DFT (r2SCAN) predicts that SnO2 (P42/mnm) with Mo on 3.12% of the Sn sites (8.6×10²⁰ cm⁻³) (periodic array of neutral dopants, at the undoped r2SCAN lattice, no spin-orbit coupling) (remark: the same calculation in HSE06 missed its lab check; dopant states pin the Fermi level, so the carrier count is an estimate) has a rise of the absorption edge (undoped host with as many electrons in rigid bands) of 0.340 eV, an optical effective mass (undoped host with as many electrons in rigid bands) of 0.258 m_e and a unscreened plasma energy (undoped host with as many electrons in rigid bands) of 0.678 eV.

HSE06 on r2SCAN geometries predicts that the F-43m InAs host with carbon incorporated at 3.7% of the arsenic lattice positions (6.6×10²⁰ cm⁻³) (periodic array of neutral dopants, at the undoped r2SCAN+rVV10 lattice, no spin-orbit coupling) (remark: this method missed its lab check) has a rise of the absorption edge (undoped host with as many holes in rigid bands) of 0.414 eV, an optical effective mass (undoped host with as many holes in rigid bands) of 0.457 m_e and a unscreened plasma energy (undoped host with as many holes in rigid bands) of 1.41 eV.